Calculated properties

TaNO(001) surface (C2/m), 12.8 Å slab by r²SCAN => electron affinity χ 4.22 eV
BaSnS3(010) surface (Pnma), 5.9 Å slab by r2SCAN+D3(BJ) => electron affinity χ 3.58 eV
Ag2SnTe3 (Fdd2), (010) surface, 20.3 Å film by PBEsol+D3(BJ) => electron affinity χ 4.62 eV
YAgS2(100) surface (P2/m), 19.4 Å slab by N12 => electron affinity χ 2.68 eV
PtGeS (Pca21), (010) surface, 11.8 Å film by GGA-PBEsol => electron affinity χ 4.41 eV
MgCd3Zn2S6(10-10) surface (P31m), 6.0 Å slab by r²SCAN => electron affinity χ 3.59 eV
Ca2RhF8(001) surface (C2/m), 8.5 Å slab by HSE => electron affinity χ 5.53 eV
K2LiScCl6 (I4/m), (100) surface, 3.4 Å film by r²SCAN => electron affinity χ 4.15 eV